With r²SCAN with spin–orbit coupling, we obtain for p-type carriers in Hf3PN6 (space group No. 36) (remark: The undoped crystal's own electrons and holes change the coefficient by 10 μV/K or more up to 10²¹ per cm³ at 300 K, up to 10²¹ at 600 K and up to 10²¹ at 900 K, and the second set's often at heavier doping and lower temperature too. Those values, of which some even have their sign reversed, hang on the overlap, and on giving electrons and holes the same relaxation time. r2SCAN can close a real gap. HSE06 gives these bands no gap) a 300 K Seebeck coefficient when doped to 1e+18 carriers per cubic centimeter of -1 μV K⁻¹, a 300 K Seebeck coefficient when doped to 1e+19 carriers per cubic centimeter of -1 μV K⁻¹, a 300 K Seebeck coefficient when doped to 1e+20 carriers per cubic centimeter of -1 μV K⁻¹ and a 300 K Seebeck coefficient when doped to 1e+21 carriers per cubic centimeter of -2 μV K⁻¹.
Calculations on CrON (space group No. 12) with r²SCAN and PBEsol+U yield an ωLO,max of 644 cm^-1.